compound  symmetry  theory  result
chromium(II) oxide (CrO)  Cccm  r2SCAN+U  rms displacement of Cr along the a axis at 298 K 0.086 Å; u_rms(Cr) along b at 298 K 0.084 Å; root-mean-square displacement of chromium along the c axis at 298 K 0.065 Å; rms displacement of O along the a axis at 298 K 0.085 Å; u_rms(O) along b at 298 K 0.085 Å; root-mean-square displacement of oxygen along the c axis at 298 K 0.067 Å
Na2SrP4O12  P4/nbm  r²SCAN  root-mean-square displacement of oxygen along the c axis at 298 K 0.099 Å; √⟨u_⊥c²⟩ of O at 298 K 0.098 Å
YOs2Si2  I4/mmm  r²SCAN  root-mean-square displacement of yttrium along the c axis at 298 K 0.075 Å; √⟨u_⊥c²⟩ of Y at 298 K 0.076 Å; root-mean-square displacement of osmium along the c axis at 298 K 0.064 Å; √⟨u_⊥c²⟩ of Os at 298 K 0.053 Å; root-mean-square displacement of silicon along the c axis at 298 K 0.067 Å; √⟨u_⊥c²⟩ of Si at 298 K 0.063 Å
Sr2La2O5  Cmce  r²SCAN  rms displacement of O along the a axis at 298 K 0.093 Å; u_rms(O) along b at 298 K 0.106 Å; root-mean-square displacement of oxygen along the c axis at 298 K 0.101 Å
ordered Cd0.75Zn0.25O  Pmn21  r²SCAN  rms displacement of O along the a axis at 298 K 0.104 Å; u_rms(O) along b at 298 K 0.107 Å; root-mean-square displacement of oxygen along the c axis at 298 K 0.107 Å
GaSnMoO6  P42nm  r2SCAN+U  root-mean-square displacement of oxygen along the c axis at 298 K 0.063 Å; √⟨u_⊥c²⟩ of O at 298 K 0.073 Å
Zn4InGaO7  P63/mmc  r²SCAN  root-mean-square displacement of zinc along the c axis at 298 K 0.082 Å; √⟨u_⊥c²⟩ of Zn at 298 K 0.083 Å; root-mean-square displacement of indium along the c axis at 298 K 0.083 Å; √⟨u_⊥c²⟩ of In at 298 K 0.061 Å; root-mean-square displacement of gallium along the c axis at 298 K 0.075 Å; √⟨u_⊥c²⟩ of Ga at 298 K 0.064 Å
SrZn2O3  Immm  r²SCAN  rms displacement of O along the a axis at 298 K 0.095 Å; u_rms(O) along b at 298 K 0.087 Å; root-mean-square displacement of oxygen along the c axis at 298 K 0.081 Å
CsTmZnSe3  Cmcm  r2SCAN+rVV10  rms displacement of Zn along the a axis at 298 K 0.111 Å; u_rms(Zn) along b at 298 K 0.129 Å; root-mean-square displacement of zinc along the c axis at 298 K 0.099 Å; rms displacement of Se along the a axis at 298 K 0.098 Å; u_rms(Se) along b at 298 K 0.107 Å; root-mean-square displacement of selenium along the c axis at 298 K 0.098 Å
Na3AuO2  P42/mnm  r²SCAN  root-mean-square displacement of sodium along the c axis at 298 K 0.147 Å; √⟨u_⊥c²⟩ of Na at 298 K 0.137 Å; root-mean-square displacement of gold along the c axis at 298 K 0.108 Å; √⟨u_⊥c²⟩ of Au at 298 K 0.105 Å; root-mean-square displacement of oxygen along the c axis at 298 K 0.116 Å; √⟨u_⊥c²⟩ of O at 298 K 0.110 Å
CsVI3  P63/mmc  r2SCAN+U+rVV10  root-mean-square displacement of cesium along the c axis at 298 K 0.213 Å; √⟨u_⊥c²⟩ of Cs at 298 K 0.186 Å; root-mean-square displacement of vanadium along the c axis at 298 K 0.152 Å; √⟨u_⊥c²⟩ of V at 298 K 0.128 Å; root-mean-square displacement of iodine along the c axis at 298 K 0.166 Å; √⟨u_⊥c²⟩ of I at 298 K 0.150 Å
Ca3SnTe4  P4/mmm  r2SCAN+rVV10  root-mean-square displacement of calcium along the c axis at 298 K 0.110 Å; √⟨u_⊥c²⟩ of Ca at 298 K 0.109 Å; root-mean-square displacement of tin along the c axis at 298 K 0.128 Å; √⟨u_⊥c²⟩ of Sn at 298 K 0.134 Å; root-mean-square displacement of tellurium along the c axis at 298 K 0.101 Å; √⟨u_⊥c²⟩ of Te at 298 K 0.102 Å
Sc3AsSe2  Immm  r²SCAN  rms displacement of Se along the a axis at 298 K 0.080 Å; u_rms(Se) along b at 298 K 0.077 Å; root-mean-square displacement of selenium along the c axis at 298 K 0.079 Å
Ba3HfV2O9  C2  r2SCAN+U  rms displacement of V along the a axis at 298 K 0.062 Å; u_rms(V) along b at 298 K 0.059 Å; root-mean-square displacement of vanadium along the c axis at 298 K 0.062 Å; rms displacement of O along the a axis at 298 K 0.077 Å; u_rms(O) along b at 298 K 0.078 Å; root-mean-square displacement of oxygen along the c axis at 298 K 0.078 Å
Y3In3TiTe8  R-3m  r2SCAN+rVV10  root-mean-square displacement of yttrium along the c axis at 298 K 0.114 Å; √⟨u_⊥c²⟩ of Y at 298 K 0.101 Å; root-mean-square displacement of indium along the c axis at 298 K 0.134 Å; √⟨u_⊥c²⟩ of In at 298 K 0.147 Å; root-mean-square displacement of titanium along the c axis at 298 K 0.109 Å; √⟨u_⊥c²⟩ of Ti at 298 K 0.115 Å
chalcopyrite cadmium tin phosphide  I-42d  r2SCAN+rVV10  root-mean-square displacement of cadmium along the c axis at 298 K 0.122 Å; √⟨u_⊥c²⟩ of Cd at 298 K 0.118 Å; root-mean-square displacement of tin along the c axis at 298 K 0.093 Å; √⟨u_⊥c²⟩ of Sn at 298 K 0.097 Å; root-mean-square displacement of phosphorus along the c axis at 298 K 0.101 Å; √⟨u_⊥c²⟩ of P at 298 K 0.099 Å
CaGa2P2  P63/mmc  r²SCAN  root-mean-square displacement of calcium along the c axis at 298 K 0.097 Å; √⟨u_⊥c²⟩ of Ca at 298 K 0.089 Å; root-mean-square displacement of gallium along the c axis at 298 K 0.084 Å; √⟨u_⊥c²⟩ of Ga at 298 K 0.088 Å; root-mean-square displacement of phosphorus along the c axis at 298 K 0.086 Å; √⟨u_⊥c²⟩ of P at 298 K 0.079 Å
Ba2IrO5  Pnma  r²SCAN  rms displacement of O along the a axis at 298 K 0.107 Å; u_rms(O) along b at 298 K 0.097 Å; root-mean-square displacement of oxygen along the c axis at 298 K 0.102 Å
LaY3Sc4O12  Pm  r²SCAN  rms displacement of Sc along the a axis at 298 K 0.063 Å; u_rms(Sc) along b at 298 K 0.063 Å; root-mean-square displacement of scandium along the c axis at 298 K 0.062 Å; rms displacement of O along the a axis at 298 K 0.081 Å; u_rms(O) along b at 298 K 0.089 Å; root-mean-square displacement of oxygen along the c axis at 298 K 0.079 Å
ordered Mg0.5Cd0.5Te  Pm  r2SCAN+rVV10  rms displacement of Mg along the a axis at 298 K 0.160 Å; u_rms(Mg) along b at 298 K 0.133 Å; root-mean-square displacement of magnesium along the c axis at 298 K 0.173 Å; rms displacement of Cd along the a axis at 298 K 0.177 Å; u_rms(Cd) along b at 298 K 0.150 Å; root-mean-square displacement of cadmium along the c axis at 298 K 0.163 Å
wurtz-stannite Cu2CdSiS4  -  r²SCAN  rms displacement of Cu along the a axis at 298 K 0.125 Å; u_rms(Cu) along b at 298 K 0.129 Å; root-mean-square displacement of copper along the c axis at 298 K 0.118 Å; rms displacement of Cd along the a axis at 298 K 0.119 Å; u_rms(Cd) along b at 298 K 0.125 Å; root-mean-square displacement of cadmium along the c axis at 298 K 0.114 Å
Ba3CoNb2O9  P-3m1  r2SCAN+U  root-mean-square displacement of oxygen along the c axis at 298 K 0.085 Å; √⟨u_⊥c²⟩ of O at 298 K 0.085 Å
CuAl2CrTi2S8  Cm  r²SCAN  rms displacement of S along the a axis at 298 K 0.080 Å; u_rms(S) along b at 298 K 0.081 Å; root-mean-square displacement of sulfur along the c axis at 298 K 0.080 Å
Sr3TiV2O9  C2  r2SCAN+U  rms displacement of V along the a axis at 298 K 0.058 Å; u_rms(V) along b at 298 K 0.057 Å; root-mean-square displacement of vanadium along the c axis at 298 K 0.057 Å; rms displacement of O along the a axis at 298 K 0.085 Å; u_rms(O) along b at 298 K 0.087 Å; root-mean-square displacement of oxygen along the c axis at 298 K 0.085 Å
BaMnB2O5  P21/c  r2SCAN+U  rms displacement of Ba along the a axis at 298 K 0.090 Å; u_rms(Ba) along b at 298 K 0.086 Å; root-mean-square displacement of barium along the c axis at 298 K 0.090 Å; rms displacement of Mn along the a axis at 298 K 0.084 Å; u_rms(Mn) along b at 298 K 0.085 Å; root-mean-square displacement of manganese along the c axis at 298 K 0.092 Å
gallium(III) telluride (Ga2Te3)  I41md  r2SCAN+rVV10  root-mean-square displacement of gallium along the c axis at 298 K 0.139 Å; √⟨u_⊥c²⟩ of Ga at 298 K 0.135 Å; root-mean-square displacement of tellurium along the c axis at 298 K 0.140 Å; √⟨u_⊥c²⟩ of Te at 298 K 0.162 Å
Sc2CrVO6  R3  r2SCAN+U  root-mean-square displacement of scandium along the c axis at 298 K 0.067 Å; √⟨u_⊥c²⟩ of Sc at 298 K 0.063 Å; root-mean-square displacement of chromium along the c axis at 298 K 0.059 Å; √⟨u_⊥c²⟩ of Cr at 298 K 0.056 Å; root-mean-square displacement of vanadium along the c axis at 298 K 0.061 Å; √⟨u_⊥c²⟩ of V at 298 K 0.057 Å
AgZnF4  P21/c  r²SCAN  rms displacement of F along the a axis at 298 K 0.127 Å; u_rms(F) along b at 298 K 0.133 Å; root-mean-square displacement of fluorine along the c axis at 298 K 0.134 Å
Ag2(NH3)4SO4  P-421c  r2SCAN+rVV10  root-mean-square displacement of silver along the c axis at 298 K 0.150 Å; √⟨u_⊥c²⟩ of Ag at 298 K 0.171 Å; root-mean-square displacement of oxygen along the c axis at 298 K 0.170 Å; √⟨u_⊥c²⟩ of O at 298 K 0.178 Å; root-mean-square displacement of nitrogen along the c axis at 298 K 0.152 Å; √⟨u_⊥c²⟩ of N at 298 K 0.166 Å
MoSeS  P-6m2  r2SCAN+rVV10  root-mean-square displacement of molybdenum along the c axis at 298 K 0.076 Å; √⟨u_⊥c²⟩ of Mo at 298 K 0.060 Å; root-mean-square displacement of selenium along the c axis at 298 K 0.080 Å; √⟨u_⊥c²⟩ of Se at 298 K 0.071 Å; root-mean-square displacement of sulfur along the c axis at 298 K 0.081 Å; √⟨u_⊥c²⟩ of S at 298 K 0.075 Å
Sr3Ca3As4P2  P-62m  r2SCAN+rVV10  root-mean-square displacement of phosphorus along the c axis at 298 K 0.091 Å; √⟨u_⊥c²⟩ of P at 298 K 0.097 Å
CuFeO(PO4)  Pnma  r2SCAN+U  rms displacement of Cu along the a axis at 298 K 0.088 Å; u_rms(Cu) along b at 298 K 0.071 Å; root-mean-square displacement of copper along the c axis at 298 K 0.069 Å; rms displacement of Fe along the a axis at 298 K 0.074 Å; u_rms(Fe) along b at 298 K 0.066 Å; root-mean-square displacement of iron along the c axis at 298 K 0.068 Å